At the r²SCAN on r²SCAN+rVV10 geometries level, a C atom (in C5H7O2; bonded to O and 2 C; one of 2 alike) of reacted acetylacetone (enol) (split into C5H7O2 (on Si) and H (on N)) on bare β-Si$_3$N$_4$ (10$\bar{1}$0) surface (surface coverage 0.76 nm⁻²) (remark: other products may be lower) shows a Bader effective charge of carbon in the ground state of 0.58 e.